First-principles data

We ran DFT-PBEsol on hexagonal Bi1 In2 (No. 194) and found that its formation energy is 0.00 eV per atom. We ran DFT (LDA) on HfSn2S2Se4 (P3m1) (remark: doubtful: it includes the strain energy of another functional's geometry) and found that its formation energy is -0.78 eV per atom. When monoclinic Al1 Ga1 Rh4 Si4 (No. 12) is calculated with DFT-PBEsol, the formation energy is -0.68 eV per atom. We ran SevenNet-l3i5 (machine-learned potential) on cubic Hf1 In1 Li1 Pd1 (No. 216) and found that its formation energy is -0.49 eV per atom. We ran DFT (LDA) on tetragonal Ga2 Hg1 Se4 (No. 111) and found that its formation energy is -0.48 eV per atom. When rhombohedral At2 K1 Na1 O6 (No. 146) is calculated with DFT-HSE06, the formation energy is -0.88 eV per atom. We ran DFT-r2SCAN on trigonal Se1 Sr3 Te2 (No. 164) and found that its formation energy is -2.14 eV per atom. When monoclinic Cd1 In1 Pd10 (No. 12) is calculated with DFT-PBEsol (remark: doubtful: it relaxed to a cell whose proportions differ from the given one's by over 8%), the formation energy is -0.25 eV per atom. When Ruddlesden–Popper Cs3Cd2Cl7 is calculated with r²SCAN+D3(BJ), the formation energy is -1.94 eV per atom. When monoclinic Pb2 S1 Se1 (No. 12) is calculated with DFT-r2SCAN, the formation energy is -0.68 eV per atom. When cubic Al1 Hf1 Ir1 Ru1 (No. 216) is calculated with PET-OMAD-S (machine-learned potential), the formation energy is -0.93 eV per atom. We ran SCAN on rhombohedral Ge1 Sc2 Te4 (No. 166) (remark: doubtful: it includes the strain energy of another functional's geometry) and found that its formation energy is -0.32 eV per atom. We ran DFT-r2SCAN on monoclinic Mn10 Pb1 Si1 (No. 12) and found that its formation energy is 0.10 eV per atom. We ran DFT (LDA) on monoclinic S4 Te1 Zr1 (No. 10) (remark: doubtful: it includes the strain energy of another functional's geometry) and found that its formation energy is -0.85 eV per atom. When orthorhombic Hg1 Se2 Zn1 (No. 31) is calculated with DFT-PBEsol, the formation energy is -0.42 eV per atom. We ran DFT-PBEsol on rhombohedral As2 Ba1 Na4 (No. 166) and found that its formation energy is -0.59 eV per atom. When trigonal Ba1 In2 Mg2 Sc1 (No. 164) is calculated with PET-OMat-S (machine-learned potential), the formation energy is -0.30 eV per atom. When rhombohedral Mg1 O6 Sc2 Si1 (No. 148) is calculated with rev-vdW-DF2 (remark: doubtful: it includes the strain energy of another functional's geometry), the formation energy is -3.28 eV per atom. We ran PBEsol+SOC on monoclinic Ag1 Br4 Cs1 Cu1 Li1 (No. 5) (remark: doubtful: it includes the strain energy of another functional's geometry) and found that its formation energy is -1.05 eV per atom. We ran rMS-RPBEl on Rb2ZrCl2I4 (C2/m) (remark: doubtful: it includes the strain energy of another functional's geometry) and found that its formation energy is -1.45 eV per atom. When SnSiO4 (P63) is calculated with r²SCAN+D3(BJ), the formation energy is -2.19 eV per atom. When tetragonal Ag2 Mg1 S4 Si1 (No. 82) is calculated with DFT-r2SCAN, the formation energy is -0.81 eV per atom. We ran DFT-r2SCAN on tetragonal Cu1 Hg1 Zr2 (No. 123) and found that its formation energy is -0.14 eV per atom. We ran PET-OMAD-S (machine-learned potential) on tetragonal Al1 Ca1 Zn1 (No. 129) and found that its formation energy is -0.26 eV per atom. We ran DFT (LDA) on trigonal Al1 Ga2 Ni3 (No. 164) and found that its formation energy is -0.54 eV per atom. When orthorhombic Pd2 Ta1 (No. 63) is calculated with SOGGA, the formation energy is -0.46 eV per atom. We ran optB88-vdW on HfSnSe2Te2 (Pm) and found that its formation energy is -0.69 eV per atom. When rhombohedral Ga1 In4 Mg1 O8 (No. 160) is calculated with DFT-HSE06, the formation energy is -1.71 eV per atom. When trigonal Pt1 S2 Se4 V2 (No. 156) is calculated with DFT (LDA) (remark: doubtful: it includes the strain energy of another functional's geometry), the formation energy is -0.57 eV per atom. We ran vdW-DF on monoclinic Mo1 Ni6 Ru3 W2 (No. 12) (remark: doubtful: it includes the strain energy of another functional's geometry) and found that its formation energy is 0.02 eV per atom. When tetragonal Hg1 Li2 Mg1 Sb2 (No. 115) is calculated with DFT (LDA), the formation energy is -0.45 eV per atom. When rhombohedral As7 Ga2 In5 (No. 160) is calculated with PET-OMAD-S (machine-learned potential), the formation energy is -0.21 eV per atom.